Computed values

compound, symmetry, functional, result, experiment
AlWOF5, I4/m, r2SCAN+U, density ρ 5.04 g/cm3, -
Zr3N2, "Pnma, orthorhombic", DFT-r2SCAN, density ρ 6.85 g/cm3; signed distance to the hull of all other phases (positive above) 16 meV per atom; atomization energy per atom 6.92 eV atom⁻¹; density of states at the Fermi level 0.31 per eV per atom, -
SnSe, P21/m, DFT-r2SCAN, density ρ 5.88 g/cm3; signed distance to the hull of all other phases (positive above) 18 meV per atom; atomization energy per atom 3.33 eV atom⁻¹, "SnSe (Pnma): cohesive energy 619 kJ/mol, or 3.21 eV per atom (heats of formation); SnSe (orthorhombic distorted rock salt, Pnma): density 6.18 g/cm³ (300 K)"
2H-MoS2, -, r2SCAN+rVV10, density ρ 4.90 g/cm3; signed distance to the hull of all other phases (positive above) -258 meV per atom; atomization energy per atom 5.04 eV atom⁻¹, "density 5.06 g/cm³ (hexagonal, molybdenite, 288 K), cohesive energy 5.18 eV per atom"